crystal, symmetry, functional, remark, me* [m_e]
Cs2TaOBr3Cl2, Fmm2, DFT (r2SCAN), doubtful, 1.66
HfZr2S6, C2/m, r²SCAN+D3(BJ), doubtful, 0.67
rhombohedral CdGaAsS, R3m, HLE17, -, 0.07
SnZnS2, P63mc, SCAN+rVV10, -, 0.36
cubic Ti-Ir-Zn-Al compound TiIrZnAl, F-43m, DFT (PBEsol), -, 1.26
ZnIn2Cl4, C2/m, r²SCAN+rVV10, -, 0.65
cubic K2PdH6 (potassium palladium hydride), Fm-3m, DFT (r2SCAN), -, 0.59
Cd2Hg2ZnS5, Cm, DFT (PBEsol), -, 0.06
monoclinic CaBiAlO4 (calcium bismuth aluminum oxide), C2/m, DFT (r2SCAN), -, 0.58
Al4Si4AsP3, Cm, r²SCAN+D3(BJ), doubtful, 0.33
trigonal Sr2CaTe3 (strontium calcium telluride), P-3m1, OFR2, -, 0.36
orthorhombic K2AgI2Br, Immm, PBEsol+D3(BJ), -, 0.31
Sr2Cd2In6O12Te, Fmm2, DFT (r2SCAN), -, 0.30
monoclinic Ba2O2Te, C2/m, r²SCAN+D3(BJ)-ATM, -, 0.43
tetragonal Sb2O2Se, I4/mmm, BEEF-vdW, doubtful: the gap is so narrow that the bands may be inverted, 0.18
trigonal ordered Mg0.375Cd0.125Zn0.5S, P3m1, DFT (r2SCAN), -, 0.23
Mg2CdTeSe2, P21, mTASK, -, 0.31
cubic Pb2AlTaO6 (lead aluminum tantalum oxide), Fm-3m, GAM, -, 0.29
tetragonal ordered GaP0.2Sb0.8, I-4, DFT (PBEsol), -, 0.02
orthorhombic Pb4SnS3Se2, Imm2, hybrid DFT (HSE06), doubtful, 0.15
Li4HF3, Pm-3m, DFT (PBEsol), -, 1.25
monoclinic K3Sc3Se2STe3, Cm, optB88-vdW, doubtful, 0.65
monoclinic AgInTe2O8, C2/m, DFT (PBEsol), -, 0.42
monoclinic Cs2MgPbSe2S2, C2, DFT (r2SCAN), doubtful, 1.47